First-principles data

RPBE//rev-vdW-DF2 gives the SiH2I2* → SiH2I* + I* elementary reaction on Si-terminated IrSi ((011) facet, axes b < a < c) with an Si precoverage of 7.6 per nm² (1.57 nm² cell) (remark: DFT didn't follow the whole path; it binds differently on the clean surface; the clean surface's value is doubtful) a difference in gas-referenced transition-state energy between the covered and clean surfaces (covered − clean) of 0.13 eV.
HSE06 on r²SCAN+rVV10 geometries gives (Sr, Ti) co-doped layered hexagonal AlN with 4.17% Sr and 4.17% Ti on the cation sites, layers held flat (stress-free, one quasi-random Al44Sr2Ti2N48 cell) (remark: not checked against measurements) a VBO vs. wurtzite phase, anion-site alignment of 0.58 eV and a shift of the conduction band minimum from its wurtzite-phase value, referenced to the anions of -0.54 eV.
r²SCAN+rVV10 gives Ba-doped tetragonal (P42/nmc) Hf0.5Zr0.5O2 with Ba on 6.25% of cation sites and compensating vacancies on 3.12% of O sites (clamped to the polar phase's (111) plane at +2% biaxial strain, in its own lowest orientation, one quasi-random Hf15Zr15Ba2O62 cell) (remark: the tetragonal cell is distorted, and is tetragonal only on average) a mean bond length around Ba of 2.599 Å and a mean bond length around Hf of 2.127 Å.
r²SCAN ΔSCF on r²SCAN+rVV10 geometries gives a C atom (in C2H5; bonded to 3 H and C; one of 2 alike) of the adsorbed product of the step ZnEt* → Zn* + Et* (earlier: ZnEt2 dissociates at its bond to Et) on clean Pt(111) (coverage 0.94 per nm²) (remark: not checked against measurements; the program warned about the relaxation's electronic state; the product may have lower forms) a C 1s core-level shift vs. C bonded to 3 H and C in gaseous DEZ (adsorbate-free surface work function added) of -0.91 eV, an initial-state part of the C 1s shift (relative to C bonded to 3 H and C in gaseous ZnEt2, after adding the adsorbate-free surface's work function) of 1.32 eV and a final-state (screening) part of the C 1s shift (relative to C bonded to 3 H and C in gaseous ZnEt2, after adding the adsorbate-free surface's work function) of -2.23 eV.
r2SCAN gives substitutional Sn on Ni sites at the (011) twin boundary of MnP-type NiSi (substituting on the most open Ni site, one solute atom per 0.66 nm²) (remark: not checked against measurements) a segregation energy relative to a substitutional site in bulk NiSi (negative = favorable segregation) of -0.93 eV.
CCSD(T)//ωB97X-D3(BJ) predicts that the gas-phase conversion of SnCl4 to Sn(OOH)Cl3 via protonolysis by H2O2 with release of HCl has a ΔH_rxn at 298 K of 51.6 kJ/mol.
PBEsol on HSE06 geometries predicts that Sc_Zr in monoclinic zirconium dioxide (charge +1, spin 1, about C1 symmetry, nucleus: Zr with 7 O at 2.06 to 2.25 Å, 2.19 Å from the atom with the most spin) (remark: a lower, rearranged state exists) has a ⁹¹Zr quadrupole coupling constant CQ of -21.3 MHz and a ∫(ρ↑ − ρ↓) dV over the atom's Voronoi cell of -0.010 electrons.
PW6B95-D3(BJ)//ωB97X-D3(BJ) gives the reactant complex of the gas-phase ligand exchange SnHCl + BH3 → SnH2 + BH2Cl (singlet) (remark: not checked against measurements) an enthalpy relative to the separated reactants at 298 K of -156.6 kJ/mol.